Simulation summary

1. SrBe2N2 in I4/mcm: AFQMC on cohesion (with the RPA's size correction) AFQMC cohesive energy 4.906 eV atom⁻¹, correlation share of E_coh 34 %
2. tetragonal LiZn2GaSe4 in #121: AFQMC on cohesion (with the RPA's size correction) AFQMC cohesive energy 3.19 eV atom⁻¹, correlation share of E_coh 37 %
3. galena (PbS): AFQMC on cohesion (with the RPA's size correction) AFQMC cohesive energy 3.78 eV atom⁻¹, correlation share of E_coh 54 %; vs measured: cohesive energy 135.9 kcal/mol (NaCl type)
4. beta-Si3N4: AFQMC on cohesion (with the RPA's size correction) AFQMC cohesive energy 6.09 eV atom⁻¹, correlation share of E_coh 36 %; vs measured: Si3N4 (α, P31c): cohesive energy 3993.2 kJ/mol